tetragonal Li2MnFeO4 (I-4m2, tetragonal) / DFT (PBEsol) (remark: doubtful: it includes the strain energy of another functional's geometry) / enthalpy of formation: -1.68 eV/atom
InAlSe3 (R3c) / MACE-MPA-0 (machine-learned potential) / G_VRH: 21.22 GPa / Young's modulus (Voigt–Reuss–Hill average): 57.09 GPa / elastic modulus C11: 99.11 GPa / elastic modulus C12: 55.87 GPa / elastic modulus C13: 37.50 GPa / elastic modulus C33: 95.02 GPa
monoclinic K2As4S7 (C2/c, monoclinic), at the lattice parameters of K2Sb4S7 / DFT (r2SCAN) / theoretical smallest direct gap: 1.994 eV
α-Li3N, +2% isotropic strain within the (0001) plane / DFT (PBEsol) (remark: doubtful) / average ε∞: 5.939 / orientationally averaged refractive index in the long-wavelength limit: 2.437 [measured: unstrained Li3N (P6/mmm): refractive index = 2.12 (at 589 nm)]